Calculated properties

rutile SnO2 (space group #136), substitutional C on the O site, +4 charge state, C relaxes to an interstitial-like position next to the vacated site | HSE (remark: rough, as a distortion around the defect is nearly unstable) | stretching force constant between C and O (the 3 nearest O among the neighbors of C and of its starting site) 32.9 eV/Å² | stretching force constant between C and O (the 4th nearest O among the neighbors of C and of its starting site) -1.0 eV/Å² | stretching force constant between C and Sn (the nearest Sn among the neighbors of C and of its starting site) 3.5 eV/Å² | stretching force constant between C and Sn (the 2nd nearest Sn among the neighbors of C and of its starting site) 2.8 eV/Å² | stretching force constant between C and Sn (the 3rd nearest Sn among the neighbors of C and of its starting site) 0.1 eV/Å²
bulk solid phase of ZnCl2 (space group Pna21), etch reaction ZnCl2(s) + TMEDA(g) → ZnCl2(TMEDA)(g) (TMEDA = tetramethylethylenediamine) | rev-vdW-DF2//r²SCAN+rVV10 (remark: only r2SCAN+rVV10 has a lab check's verdict) | overall reaction energy per atom removed -0.38 eV
hexagonal SiC (space group #186), C-site O impurity at the basal 90° Shockley partial dislocation with Si core, 4H polytype, Burgers vector 1/3⟨1-100⟩, line along ⟨11-20⟩, glide plane (0001), core structure: glide set, with the double-period reconstruction, one defect per 12.3 Å of line | dielectric-dependent r²SCAN hybrid on r²SCAN geometries (remark: the same calculation in r2SCAN missed its lab check in Si) | binding energy to the dislocation (positive if they attract, Fermi level at mid-gap, charge 0 at the core and +2 in the bulk) 1.04 eV
amorphous Al2O3 with 7.2 OH per nm², reaction AlMe3 → AlMe2* + Me* (AlMe3 = trimethylaluminium) at a full inhibitor layer of acetic acid (bound by AcOH + OH* → C2H3O2* + H2O; 5.4 per nm²), less one molecule per cell,, 1.11 nm² cell | rev-vdW-DF2//r²SCAN+rVV10 (remark: not checked against measurements; from a constrained structure, not a true saddle; one patch of a glass that a learned potential made; the reference layer relaxed to a lower form; the slab has a lower form) | transition-state energy (relative to the separated reactants) 1.04 eV | activation barrier (from the adsorbed state) 2.29 eV | shift of the transition-state energy by the inhibitor (inhibited less uninhibited surface, each at its best site) 2.07 eV
one Fe atom on a perfect, vacancy-free 1T-PtSe2 ML sheet (freestanding), most stable binding configuration | r²SCAN+rVV10 | distance from the sheet's mid-plane 0.87 Å | Bader charge of Fe 1.07 e | Hirshfeld moment of Fe 3.71 μB | net spin moment 6 μB | shortest Fe-Pt distance 2.38 Å | shortest Fe-Se distance 2.38 Å
monoclinic HfO2(001) on amorphous SiO2, Si atom (bonded to 3 O at 1.70 to 1.75 Å and 1 Hf at 2.90 Å; 1.4 Å from the defect's centre; 0.6 Å into the amorphous SiO2 from the interface) at an O vacancy (charge -1; spin moment 1 μB; 0.2 Å into the monoclinic HfO2 from the interface) in a stack | r²SCAN ΔSCF on HSE06 geometries (remark: atoms' shifts narrowly missed their lab check; one small model of the interface; the mean of any spin-split line; the frozen core made Si's shifts 12% too large in test molecules) | core-level Si 2p binding-energy shift (relative to the same atom without the defect) -2.10 eV
Ge vacancy near the interface of pseudomorphic Si0.5Ge0.5 on Si(001), 7.8 Å into the Si0.5Ge0.5 from interface 1, at a site bonded to 2 Ge + 2 Si, Fermi level at the VBM of Si0.5Ge0.5, against Ge | r²SCAN (remark: one site in one model; a nearby site is lower; a lower state of another sort isn't counted; not checked against measurements) | formation energy (charge 0) 3.07 eV | formation energy (charge -1) 3.21 eV
the reaction Ti(CH3CH(CH3)O)2N* → Ti(CH3CH(CH3)O)2* + N* on N/Ti-terminated TiN(100) | RPBE//rev-vdW-DF2 (remark: this method puts whole depositions too far uphill) | reaction energy (each species adsorbed separately) 2.67 eV
amorphous Ga-Zn oxide (Ga:Zn = 5:1), O atom (bonded to 3 Ga; 3.16 Å from the defect) at an O vacancy (charge +2; the missing O was bonded to 3 Ga and 1 Zn; nearest metals Ga at 2.1 Å, Ga at 2.3 Å, Ga at 2.8 Å, Zn at 2.9 Å and Ga at 3.1 Å) | HSE06 on r²SCAN geometries (remark: such values missed their lab check; a learned potential made the glass; includes a lasting rearrangement of the glass) | quadrupole coupling C_Q of ¹⁷O 5.49 MHz
Ru(0001) (clean surface), HfCl4 adsorbed on a full inhibitor layer of ethanethiol (bound by EtSH → C2H5S* + ½ H2; 6.3 per nm²), 1.57 nm² of surface per supercell | optB88-vdW//r²SCAN+rVV10 (remark: not checked against measurements) | molecular adsorption energy (negative if bound) -0.43 eV
C (space group Fd-3m), Mg on C's site | HSE | zero phonon line (hole capture at charge -2) 2.95 eV | relaxation energy (hole capture at charge -2) 0.11 eV | mean phonon energy (hole capture at charge -2) 140 meV | lower bound on the Huang Rhys factor (hole capture at charge -2) 0.8 | classical barrier to nonradiative capture (hole capture at charge -2) 18.82 eV | emission peak if radiative (hole capture at charge -2) 2.84 eV
zinc-blende GaAs (space group #216), diffusion of interstitial Zn, path: the lowest for long-range travel, charge +2 | r²SCAN (remark: this method missed its lab check) | migration volume (positive if pressure raises the barrier) -1.0 Å³ | slope of the migration barrier with tensile biaxial strain in the (001) plane 5 meV/% | slope of the migration barrier with tensile strain under uniaxial stress along [110] (minimum over orientations) -3 meV/% | slope of the migration barrier with tensile strain under uniaxial stress along [110] (maximum over orientations) 8 meV/%